We ran rev-vdW-DF2 on r2SCAN+rVV10 geometries on one Pd atom on free-standing monolayer 1H-MoS2 with two S vacancies, one in each face and as close as they can be, at 2% biaxial tension (remark: the same calculation in r2SCAN+rVV10 missed its lab check) and found that its binding energy at the most stable site, relative to the free atom (positive = bound) is 4.12 eV, its energy of the transition state for crossing the sheet, with the free atom as zero is -1.66 eV, its ΔE_min (ref. adatom on pristine sheet) is -1.65 eV and its energy at the through-sheet saddle point with respect to an adatom on the defect-free sheet is 0.80 eV.